PbVO2 (R-3m), [11-20] axis strained uniaxially by +1% / BEEF-vdW / density of states N(E) averaged over approximately E_F ± 0.2 eV: 0.917 states/eV per atom / mean magnitude of the group velocity on the Fermi surface: 2.197 10⁵ m/s / spin polarization around the Fermi energy: 91.01 % / maximum local spin moment: 1.737 μ_B / strain energy per atom: -1.593 meV per atom / σ_uniaxial (tensile > 0): -0.422 GPa
AuVO3 (R-3) / HSE06 / mean atomic volume: 12.3 Å³/atom
CaCo2O6 (P-31m) / PBEsol+SOC / density of states N(E) averaged over approximately E_F ± 0.2 eV: 0.558 states/eV per atom / maximum local spin moment: 1.089 μ_B / largest magnitude of the atomic orbital moment μ_L: 0.037 μ_B
Al5Ir (Pmmm), (010) plane strained biaxially by +0.8% / MGGAC / density of states N(E) averaged over approximately E_F ± 0.2 eV: 0.335 states/eV per atom
ScYSe2 (R3m) / mBEEF / density of states N(E) averaged over approximately E_F ± 0.2 eV: 0.287 states/eV per atom / mean magnitude of the group velocity on the Fermi surface: 2.823 10⁵ m/s
ordered Ga0.8Al0.2 (C2/m) / r²SCAN / lowest Γ-point phonon frequency excluding acoustic modes (imaginary reported as negative): 70.74 cm^-1
SnAuAg (R-3m) / WC / density of states N(E) averaged over approximately E_F ± 0.2 eV: 0.314 states/eV per atom
In2TiLa5N2 (I4/mmm) / HSE06 / compression modulus: 76 GPa
CdScCsF6 (P312) / HSE06+BSE / binding energy of the lowest Q = 0 exciton: 2.240 eV / lowest optically allowed excitonic transition energy: 5.063 eV / BSE refractive index at 589 nm: 1.525
Cu3SbS4 (P-43m) / r²SCAN (remark: doubtful) / lowest Γ-point phonon frequency excluding acoustic modes (imaginary reported as negative): 75.34 cm^-1
Sc2N (P6_3mc) / OFR2 / mean atomic volume: 15.8 Å³/atom
Be2F3I (Cm) / DD-RSH-CAM / calculated min. direct gap: 8.505 eV
RbBrF2 (P63/mmc) / r²SCAN+D3(BJ) / calculated min. direct gap: 3.408 eV
SnPbS2 (R-3m), (0001) plane strained biaxially by +1% / r²SCAN0 (remark: doubtful) / calculated electronic band gap: 0.74 eV [observed: unstrained SnPbS2 (Pnma): optical gap = 1.05 eV]
CaK2GeO4 (I-4) / vdW-DF-C09 / mean atomic volume: 17.0 Å³/atom
CsRbSb2F8 (C2) / r²SCAN / conduction-band effective mass: 1.33 m_e
AlInZrY (P4mm) / HSE06 / density of states N(E) averaged over approximately E_F ± 0.2 eV: 0.630 states/eV per atom / mean magnitude of the group velocity on the Fermi surface: 3.784 10⁵ m/s
BeMgSi2As4 (I-4) / BEEF-vdW / formation energy per atom: -0.20 eV atom⁻¹
barium gadolinium tantalate (Fm-3m) / HSE06 / net spin moment: 0.70 μB/atom
GaIn3N2As2 (Cm), (010) plane strained biaxially by -1% / PET-MAD-S 1.6+D3(BJ) (machine-learned potential) / lowest Γ-point phonon frequency excluding acoustic modes (imaginary reported as negative): 52.16 cm^-1
ordered In0.2Ga0.8N (R3m) / HISS / calculated electronic band gap: 2.56 eV [observed: In0.2Ga0.8N (alloy, P63mc): band gap = 2.4 eV (film, 298 K, n-type, corrected for Fermi energy using interpolated electron mass, resonant Raman scattering)]
ZrLa3O (Pm-3m) / PBEsol / Drude ħω_p (rms average over x, y and z): 4.150 eV / product of resistivity and electron mean free path, averaged over directions: 12.50 10⁻¹⁶ Ω m² / ν_H: 0.296 / longitudinal acoustic velocity (polycrystalline average): 4.021 km/s / polycrystalline transverse sound velocity: 2.164 km/s / Debye temperature (elastic): 245.9 K
Sn2Cd2AsSb3 (C2) / r²SCAN / unit-cell parameter a: 14.21 angstrom / unit cell dimension b: 6.483 angstrom / c: 6.445 angstrom / mass per unit volume: 5.637 g cm⁻³ / mean NN distance: 2.721 angstrom / conventional unit-cell parameter β: 116.4 °
FeCeGe3 (I4mm), [001] axis strained uniaxially by -2% / r²SCAN / strain energy per atom: 3.402 meV per atom / σ_uniaxial (tensile > 0): -2.812 GPa